Compound	Space group	System	Functional	Remark	Result
Cs2TlBiBr6	Fm-3m	-2.4% biaxial strain in the (001) plane	revPBE	-	conduction-band effective mass 0.25 m_0
alpha-AlAsO₄	-	on the lattice of AlPO4	HSE	-	theoretical direct gap E_g,dir 5.855 eV
Na2Zn2O3	P21/c	-1.2% biaxial strain in the (100) plane	GGA-PBEsol	-	theoretical band gap E_g 1.09 eV
Pb2TiSnO6	Pmm2	-	MACE-MPA-0 (machine-learned potential)	without LO-TO splitting	highest phonon wavenumber at q = 0 (without LO–TO splitting) 680 cm^-1